Simulation summary

## Zr3C2N (P-3m1)
SCAN+rVV10 results
density of states N(E) averaged over approximately EF ± 0.2 eV: 0.167 states/eV per atom

## Hf2Ru (P4/mmm)
vdW-DF-cx results
density of states N(E) averaged over approximately EF ± 0.2 eV: 0.721 states/eV per atom

## Ta6Ru5Rh, (100) film, approximately 12 Å in thickness, {110}-oriented in the parent tetragonal frame, iron in place of the outermost ruthenium
HSE06 results
density of states N(E) averaged over approximately EF ± 0.2 eV: 0.552 states/eV per atom
spin polarisation in the vicinity of the Fermi level: -11.30 %
largest local magnetic moment (spin contribution): 2.694 Bohr magnetons

## BaNi2Ge (R-3m), (11-20) surface, 4.1 Å film
PBEsol results
remark: doubtful
density of states N(E) averaged over approximately EF ± 0.2 eV: 0.555 states/eV per atom

## MnIr5 (Cmmm)
rMS-RPBEl results
density of states N(E) averaged over approximately EF ± 0.2 eV: 0.813 states/eV per atom
spin polarisation in the vicinity of the Fermi level: 26.00 %
largest local magnetic moment (spin contribution): 2.824 Bohr magnetons

## (1 1 0)-oriented Ta3Nb4 surface (I4/mmm), 9.3 Å thick layer
r2SCAN results
density of states N(E) averaged over approximately EF ± 0.2 eV: 1.324 states/eV per atom

## (0 1 0)-oriented Hf2NiP surface (P21/m), 3.6 Å thick layer
MS0 results
density of states N(E) averaged over approximately EF ± 0.2 eV: 1.018 states/eV per atom

## (1 1 0)-oriented Ni4CuAl3 surface (P4/mmm), 8.1 Å thick layer
PBEsol results
density of states N(E) averaged over approximately EF ± 0.2 eV: 0.577 states/eV per atom

## (1 0 0)-oriented SrFeCoSi2 surface (I-4m2), 7.9 Å thick layer
r2SCAN results
density of states N(E) averaged over approximately EF ± 0.2 eV: 0.437 states/eV per atom
spin polarisation in the vicinity of the Fermi level: 6.72 %
largest local magnetic moment (spin contribution): 2.294 Bohr magnetons

## (10-10)-oriented Zr6RuIn surface (R-3), 11.7 Å thick layer
GAM results
density of states N(E) averaged over approximately EF ± 0.2 eV: 1.264 states/eV per atom

## (1 1 0)-oriented YScGe2 surface (Pmc21), 9.4 Å thick layer
r2SCAN+SOC results
density of states N(E) averaged over approximately EF ± 0.2 eV: 0.409 states/eV per atom

## (1 1 0)-oriented Fe5AlSi4 surface (P4/mmm), 7.8 Å thick layer
LDA results
density of states N(E) averaged over approximately EF ± 0.2 eV: 0.981 states/eV per atom

## (0 1 0)-oriented YIrGe surface (Pnma), 4.3 Å thick layer
rev-vdW-DF2 results
density of states N(E) averaged over approximately EF ± 0.2 eV: 0.798 states/eV per atom

## (1 1 0)-oriented Zr3ZnN surface (Cmcm), 9.5 Å thick layer
PBEsol results
density of states N(E) averaged over approximately EF ± 0.2 eV: 0.967 states/eV per atom

## MgTiCuIn, (110) film, around 11 angstroms thick, outermost indium swapped out for tin
r2SCAN results
density of states N(E) averaged over approximately EF ± 0.2 eV: 0.492 states/eV per atom
spin polarisation in the vicinity of the Fermi level: 2.16 %
largest local magnetic moment (spin contribution): 0.885 Bohr magnetons

## (1 0 0)-oriented Ti2PtSi2 surface (P4/mbm), 12.4 Å thick layer
r2SCAN+SOC results
density of states N(E) averaged over approximately EF ± 0.2 eV: 0.666 states/eV per atom

## (1 0 0)-oriented La2Y2Ge2O surface (I4/mmm), 6.8 Å thick layer
PBEsol results
density of states N(E) averaged over approximately EF ± 0.2 eV: 1.066 states/eV per atom

## (1 1 0)-oriented Nb4Mo3Cr surface (P4/mmm), 11.2 Å thick layer
SOGGA results
density of states N(E) averaged over approximately EF ± 0.2 eV: 0.915 states/eV per atom

## Mg5HfAu6 (C2/m), (100) surface, 13.9 Å film
SG4 results
density of states N(E) averaged over approximately EF ± 0.2 eV: 0.388 states/eV per atom

## (1 0 1)-oriented CoAg2Cu2 surface (I4/mmm), 8.1 Å thick layer
r2SCAN results
density of states N(E) averaged over approximately EF ± 0.2 eV: 0.516 states/eV per atom
spin polarisation in the vicinity of the Fermi level: -40.64 %
largest local magnetic moment (spin contribution): 2.022 Bohr magnetons

## (1 1 0)-oriented Ca4ZrPd5 surface (P4/mmm), 9.7 Å thick layer
rev-vdW-DF2 results
remark: doubtful
density of states N(E) averaged over approximately EF ± 0.2 eV: 0.542 states/eV per atom

## (10-10)-oriented FeIrGa surface (P-62m), 10.3 Å thick layer
optPBE-vdW results
density of states N(E) averaged over approximately EF ± 0.2 eV: 0.884 states/eV per atom
spin polarisation in the vicinity of the Fermi level: -28.37 %
largest local magnetic moment (spin contribution): 2.725 Bohr magnetons

## VW, (100) film, about 8 Å thick, with Ta for the outermost V
r2SCAN results
density of states N(E) averaged over approximately EF ± 0.2 eV: 0.991 states/eV per atom

## Hf5Rh4Cu (P4/mmm)
r2SCAN results
density of states N(E) averaged over approximately EF ± 0.2 eV: 0.722 states/eV per atom

## (1 1 0)-oriented Ta3V2C5 surface (I4/mmm), 6.5 Å thick layer
r2SCAN results
density of states N(E) averaged over approximately EF ± 0.2 eV: 0.572 states/eV per atom

## (1 1 0)-oriented Zr4AgZn surface (P4/mmm), 9.2 Å thick layer
r2SCAN+D3(BJ)-ATM results
density of states N(E) averaged over approximately EF ± 0.2 eV: 1.084 states/eV per atom

## (11-20)-oriented ScSnO2 surface (R-3m), 9.6 Å thick layer
LDA results
density of states N(E) averaged over approximately EF ± 0.2 eV: 0.117 states/eV per atom

## BaIrSnGe (P4/nmm)
PBEsol results
density of states N(E) averaged over approximately EF ± 0.2 eV: 0.419 states/eV per atom

## Pt2Pd3Cu (P4/mmm)
TASK results
density of states N(E) averaged over approximately EF ± 0.2 eV: 1.396 states/eV per atom

## (10-10)-oriented YRh2Sn surface (P63/mmc), 11.5 Å thick layer
PBEsol results
density of states N(E) averaged over approximately EF ± 0.2 eV: 0.714 states/eV per atom

## InAl3N2As2 (P3m1)
PBEsol results
density of states N(E) averaged over approximately EF ± 0.2 eV: 0.083 states/eV per atom
G_Hill: 38.27 GPa
aggregate Young's modulus Y (VRH): 101.6 GPa
C11: 142.0 GPa
C12: 73.54 GPa
C13: 65.52 GPa

## (1 1 0)-oriented Zr2Al3 surface (P4/m), 4.7 Å thick layer
r2SCAN results
density of states N(E) averaged over approximately EF ± 0.2 eV: 0.979 states/eV per atom